[r2SCAN+rVV10] Si2B3O4S3 (C2/m, No. 12): shear modulus = 40 GPa, Young's modulus of elasticity = 97 GPa
[r2SCAN+D4] Zn2GaSbN4 (Pmn21, No. 31): calculated density = 6.39 g cm⁻³, E_hull (compound itself excluded from the hull) = 8 meV atom⁻¹
[r²SCAN] Fe7Co (Im-3m): maximum local moment m_max = 2.82 μ_B, magnetization = 2.55 T, abs(P(E_F)) = 64 %
[r2SCAN+rVV10] Ge2W5As2Te10 (P-6m2, No. 187): formation enthalpy = -0.06 eV atom⁻¹
[r²SCAN] Gd6FeBi2 (P-62m, No. 189): net magnetization = 5.12 Bohr magnetons per atom
[GGA-PBE] YV2B6 (P6/mmm, No. 191): formation enthalpy = -0.69 eV atom⁻¹
[r2SCAN+U] B3 magnesium oxide: formation enthalpy = -2.90 eV atom⁻¹; vs lab value: MgO (periclase, Fm-3m): formation enthalpy -601.24 kJ/mol (298.15 K)
[r2SCAN+rVV10] Mg2PdF6 (P-31m, No. 162): theoretical band gap = 2.42 eV